{"formula": "the gas-phase dissociative ionization e⁻ + ZnMeI → ZnI⁺ + CH3 + 2 e⁻", "xc": "PBE0-D3(BJ)//ωB97X-D3(BJ)", "remark": "not checked against measurements", "0 K thermochemical threshold energy [eV]": 11.30}
{"formula": "gas-phase dissociative ionization e⁻ + PH2(OEt) → PH2 + OEt⁺ (rearranged) + 2 e⁻", "xc": "CCSD(T)//ωB97X-D3(BJ)", "remark": "not checked against measurements", "0 K thermochemical threshold energy [eV]": 9.70}
{"formula": "gas-phase dissociative electron attachment e⁻ + Hf(MeCp)2Me → Hf(MeCp)2 + CH3⁻", "xc": "PBE0-D3(BJ)//ωB97X-D3(BJ)", "remark": "not checked against measurements; a ground state's spin is unsure", "0 K thermochemical threshold energy [eV]": 3.24}
{"formula": "electron-impact dissociative attachment of CHF2CHF2 gas forming CHF2CHF and F⁻", "case": "parent molecule: 1,1,2,2-tetrafluoroethane", "xc": "CCSD(T)//ωB97X-D3(BJ)", "remark": "not checked against measurements", "0 K thermochemical threshold energy [eV]": 1.75}
{"formula": "the gas-phase dissociative ionization e⁻ + Si(OH)4 → Si(OH)3⁺ + OH + 2 e⁻", "xc": "B2GP-PLYP-D3(BJ)//ωB97X-D3(BJ)", "remark": "not checked against measurements", "0 K thermochemical threshold energy [eV]": 12.50}
{"formula": "the gas-phase dissociative electron attachment e⁻ + CuCp(NCMe) → Cu(NCMe)⁻ (as loosely held pieces) + Cp", "case": "NCMe: acetonitrile", "xc": "PBE0-D3(BJ)//ωB97X-D3(BJ)", "remark": "not checked against measurements", "0 K thermochemical threshold energy [eV]": 2.16}
{"formula": "Al⁺ + NH2 + 2e⁻ product channel in the electron ionization of gas-phase Al(NH2)", "xc": "PBE0-D3(BJ)//ωB97X-D3(BJ)", "remark": "not checked against measurements", "0 K thermochemical threshold energy [eV]": 10.29}
{"formula": "OH⁻ + SeO2(OH) fragmentation channel in DEA to gaseous SeO2(OH)2", "xc": "ωB97M-V//ωB97X-D3(BJ)", "remark": "not checked against measurements", "0 K thermochemical threshold energy [eV]": 1.09}
{"formula": "gas-phase dissociative electron attachment e⁻ + HfCl(NMe2)2 → HfCl(NMe2)⁻ + NMe2", "xc": "B2GP-PLYP-D3(BJ)//ωB97X-D3(BJ)", "remark": "not checked against measurements", "0 K thermochemical threshold energy [eV]": 3.38}
{"formula": "gas-phase DI channel e⁻ + AlF2(NH2) → 2e⁻ + AlF(NH2)⁺ + F", "xc": "B2GP-PLYP-D3(BJ)//ωB97X-D3(BJ)", "remark": "not checked against measurements", "0 K thermochemical threshold energy [eV]": 14.32}
{"formula": "gas-phase electron-impact dissociative ionization GeF + e⁻ → F⁺ + Ge + 2e⁻", "xc": "CCSD(T)//ωB97X-D3(BJ)", "remark": "not checked against measurements; an atom's spin-orbit lowering may be too small", "0 K thermochemical threshold energy [eV]": 22.56}
{"formula": "the gas-phase ion-pair formation e⁻ + C3F3 → CFCCF⁺ + F⁻ + e⁻", "case": "parent molecule: trifluoropropargyl radical", "xc": "PBE0-D3(BJ)//ωB97X-D3(BJ)", "remark": "not checked against measurements", "0 K thermochemical threshold energy [eV]": 10.38}